{"compound": "RuMn3Cu3CaO12", "space_group": "R-3", "method": "r2SCAN", "net magnetic moment [μB per atom]": 0.4}
{"compound": "beta-In2Se3", "space_group": "R-3m", "method": "PBE", "net magnetic moment [μB per atom]": 0.0}
{"compound": "AlCrTiC", "space_group": "P-6m2", "method": "r2SCAN", "net magnetic moment [μB per atom]": 0.0}
{"compound": "SrFe4Sb12", "space_group": "Im-3", "method": "r2SCAN", "net magnetic moment [μB per atom]": 0.0}
{"compound": "MnInF3", "space_group": "Pm-3m", "method": "r2SCAN+U", "net magnetic moment [μB per atom]": 0.0}
{"compound": "PtK2H4", "space_group": "I4/mmm", "method": "r2SCAN", "net magnetic moment [μB per atom]": 0.0}
{"compound": "cubic Laves phase Mo2Hf", "method": "PBE", "net magnetic moment [μB per atom]": 0.0}
{"compound": "CoAsTe", "space_group": "Pmn2_1", "method": "r2SCAN", "net magnetic moment [μB per atom]": 0.0}
{"compound": "orthorhombic MgGeN2", "space_group": "Pna21", "method": "PBE", "net magnetic moment [μB per atom]": 0.0}
{"compound": "Cs2CdO2", "space_group": "Pbcn", "method": "r2SCAN", "net magnetic moment [μB per atom]": 0.0}
{"compound": "Cs3As5O9", "space_group": "P31m", "method": "r2SCAN", "net magnetic moment [μB per atom]": 0.0}
{"compound": "Pb3Sr2F10", "space_group": "R-3m", "method": "r2SCAN+rVV10", "net magnetic moment [μB per atom]": 0.0}